r²SCAN+rVV10 gives cubic BAs (110) on a trigonal ZrSe2 (0001) substrate an ideal work of separation of 0.29 J/m^2, a minimum interfacial distance of 3.50 Å and an interfacial dipole shift of -0.16 eV. HSE06+SOC gives the Al0.9375In0.0625Sb/In0.75Al0.25As0.9375Sb0.0625 interface on In0.875Ga0.125As(001) an electron barrier from Al0.9375In0.0625Sb into In0.75Al0.25As0.9375Sb0.0625 of -0.962 eV, a hole barrier from Al0.9375In0.0625Sb into In0.75Al0.25As0.9375Sb0.0625 of 0.385 eV, a calculated bandgap of Al0.9375In0.0625Sb of 1.280 eV and a calculated bandgap of In0.75Al0.25As0.9375Sb0.0625 of 0.703 eV. r²SCAN with HSE06 band edges predicts that ZrIr2 on AlN (000-1) (remark: this method failed its lab check) has an n-type Schottky barrier of 1.55 eV and a p-type Schottky barrier of 4.05 eV. r²SCAN+rVV10 gives tetragonal InGaAs2 (112) [zincblende (110)] on a cubic Tm2O3 (110) substrate an ideal work of separation of 0.70 J/m^2, a minimum interfacial distance of 1.95 Å and an interfacial dipole shift of 1.74 eV. r²SCAN+rVV10 with HSE06 band edges gives cubic TbNiSb (110)/zircon-type HfSiO4 (101) (remark: 4f levels left out) a hole barrier from TbNiSb into HfSiO4 of 4.47 eV and an electron barrier from HfSiO4 into TbNiSb of -2.37 eV. r2SCAN gives LaIr2 on AlGaN2 (10-10) a specific interface energy γi of 1.14 J/m^2. a dielectric-dependent hybrid+SOC predicts that β-Ga2O3/β-Al0.75In0.5Ga0.75O3 on β-Ga2O3(−201) (remark: this method failed a lab check: barrier for holes) has a hole barrier from β-Ga2O3 into β-Al0.75In0.5Ga0.75O3 of -0.261 eV. r²SCAN+rVV10 predicts that Im-3m Nb(100) on P-6m2 TaN(10-10) has an ideal work of separation of 3.84 J/m^2, a minimum interfacial distance of 2.08 Å and a contact potential difference V_CPD of -1.69 eV. a dielectric-dependent hybrid+SOC gives the SrHfO3/PbHfO3 interface on LaInO3(001) (remark: this method failed a lab check: barrier for electrons) an electron barrier from SrHfO3 into PbHfO3 of -1.862 eV. r²SCAN with HSE06 band edges predicts that LaPd3 on InP (001) (remark: this method failed its lab check) has an n-type Schottky barrier of 0.24 eV and a p-type Schottky barrier of 1.10 eV. r²SCAN with HSE06 band edges gives largely disordered Ni3Hf on amorphous HfO2 with 4.5 O/nm² between them (remark: a learned potential made the glass; doubtful) a p-type Schottky barrier of 3.921 eV. r²SCAN+rVV10 gives trigonal Mg(OH)2 (0001) on a cubic FeCo (110) substrate (remark: this method missed its lab check) a static εzz of the film (z along the normal) of 4.17.